Calculated properties

1. La2Y3Sn2 in C2/m: r2SCAN meta-GGA field gradient Vzz (La) 5.94 ×10²¹ V/m², field gradient's asymmetry (La) 0.32, quadrupole coupling size (La) 29.6 MHz, highest NQR line (La) 6.27 MHz, field gradient Vzz (Sn) 6.45 ×10²¹ V/m², field gradient's asymmetry (Sn) 0.83
2. LaSc3Pt2 in Pmc2_1, No. 26: r2SCAN meta-GGA reflectance (450 nm) 42 %, reflectance (550 nm) 50 %, reflectance (633 nm) 56 %, reflectance (650 nm) 56 %
3. Na(NH3)2Br in C2/c, No. 15: r2SCAN+rVV10 volume 12 Å³/atom
4. Y2NbIr4Si3 in P-4m2, No. 115: r2SCAN meta-GGA states at the Fermi level per eV per atom of its element (Y 4d) 0.67, states at the Fermi level per eV per atom of its element (Nb 4d) 1.50, states at the Fermi level per eV per atom of its element (Ir 5d) 0.34, states at the Fermi level per eV per atom of its element (Si 3p) 0.27
5. Co2IO6 in P2/m, No. 10: r2SCAN+U magnetic moment 0.0 μB/atom
6. Pt8B2P in C2/m, No. 12: r2SCAN meta-GGA bulk modulus 196 GPa
7. Ti4FeRh3 in P4/mmm, No. 123: r2SCAN meta-GGA electrons per atom (filled shells, Ti 3d) 2.8, band centre from the Fermi level (filled shells, Ti 3d) -2.55 eV, electrons per atom (filled shells, Fe 3d) 6.9, band centre from the Fermi level (filled shells, Fe 3d) -2.19 eV, electrons per atom (filled shells, Rh 4d) 8.3, band centre from the Fermi level (filled shells, Rh 4d) -3.49 eV
8. AuRhTe2 in R-3m, No. 166: r2SCAN+rVV10 states at the Fermi level per eV per atom of its element (Au 5d) 0.025, states at the Fermi level per eV per atom of its element (Rh 4d) 0.16, states at the Fermi level per eV per atom of its element (Te 5s) 0.024, states at the Fermi level per eV per atom of its element (Te 5p) 0.16
9. CaCu2ZnGa in Imm2, No. 44: r2SCAN meta-GGA bulk modulus 76 GPa
10. Sr2Ir2In3Sn in Cm, No. 8: r2SCAN meta-GGA (remark: metallic, and in good metals electrons carry most of the heat) bulk over shear modulus 1.92, longitudinal sound speed 3.49 km/s, transverse sound speed 1.94 km/s, mean sound speed 2.16 km/s, Debye temperature 221 K, minimum lattice thermal conductivity 0.49 W/(m K)
11. PtSe in P42/m: r2SCAN meta-GGA field gradient Vzz (Se) -7.80 ×10²¹ V/m², field gradient's asymmetry (Se) 0.24
12. K2MgUTe4 in P2/m, No. 10: r2SCAN+rVV10 site moments (U) 2.22 μB